[r2SCAN+rVV10] orthorhombic Sr₂Au₂Sb (space group Immm, orthorhombic): principal EFG component V_zz at the Au site = 37.5 ×10²¹ V/m², EFG asymmetry parameter η at the Au site = 0.43
[r2SCAN+rVV10] monoclinic TlHgCdCl₅ (space group C2/c, monoclinic): principal EFG component V_zz at the Hg site = -12.9 ×10²¹ V/m², EFG asymmetry parameter η at the Hg site = 0.70, magnitude of e²qQ/h at the Hg site = 121 MHz, highest NQR transition frequency for Hg = 65.2 MHz
[r2SCAN+rVV10] monoclinic CsAuP₂S₇ (space group C2/c, monoclinic): principal EFG component V_zz at the Au site = 8.48 ×10²¹ V/m², EFG asymmetry parameter η at the Au site = 0.39
[r2SCAN] hexagonal Hf₄AuC₂Sb (space group P6̄m2, hexagonal): principal EFG component V_zz at the Au site = -45.4 ×10²¹ V/m², EFG asymmetry parameter η at the Au site = 0.00, magnitude of e²qQ/h at the Au site = 601 MHz, highest NQR transition frequency for Au = 300 MHz, principal EFG component V_zz at the C site = 0.03 ×10²¹ V/m²
[r2SCAN] tetragonal VCoIr₆ (space group P4/mmm, tetragonal): principal EFG component V_zz at the Co site = -0.44 ×10²¹ V/m²
[r2SCAN] monoclinic Ba₃IrO₆ (space group C2/m, monoclinic): principal EFG component V_zz at the Ir site = -1.76 ×10²¹ V/m², EFG asymmetry parameter η at the Ir site = 0.67, magnitude of e²qQ/h at the Ir site = 34.7 MHz, highest NQR transition frequency for Ir = 18.6 MHz
[r2SCAN] orthorhombic Y₆IrS₄ (space group Cmcm, orthorhombic): principal EFG component V_zz at the Ir site = -32.6 ×10²¹ V/m², EFG asymmetry parameter η at the Ir site = 0.53, magnitude of e²qQ/h at the Ir site = 643 MHz, highest NQR transition frequency for Ir = 337 MHz
[r2SCAN] trigonal SrPdPt₂Si₂ (space group P3̄m1, trigonal): principal EFG component V_zz at the Pt site = 5.57 ×10²¹ V/m², EFG asymmetry parameter η at the Pt site = 0.00
[r2SCAN] tetragonal HfAgAu (space group I4mm, tetragonal): principal EFG component V_zz at the Hf site = 3.70 ×10²¹ V/m², magnitude of e²qQ/h at the Hf site = 301 MHz, highest NQR transition frequency for Hf = 64.5 MHz, principal EFG component V_zz at the Ag site = 0.54 ×10²¹ V/m²
[r2SCAN] Pr3Pt3Sb4 (space group I-43d): principal EFG component V_zz at the Pt site = 0.53 ×10²¹ V/m², EFG asymmetry parameter η at the Pt site = 0.00
[r2SCAN] tetragonal ScCo₄Al₈ (space group I4/mmm, tetragonal): principal EFG component V_zz at the Sc site = 1.10 ×10²¹ V/m², EFG asymmetry parameter η at the Sc site = 0.11, magnitude of e²qQ/h at the Sc site = 5.86 MHz, highest NQR transition frequency for Sc = 1.26 MHz, principal EFG component V_zz at the Co site = 5.27 ×10²¹ V/m², EFG asymmetry parameter η at the Co site = 0.74
[r2SCAN] hexagonal HfZrAu₂Ga₂ (space group P6̄m2, hexagonal): principal EFG component V_zz at the Au site = 4.71 ×10²¹ V/m², EFG asymmetry parameter η at the Au site = 0.00, magnitude of e²qQ/h at the Au site = 62.3 MHz, highest NQR transition frequency for Au = 31.1 MHz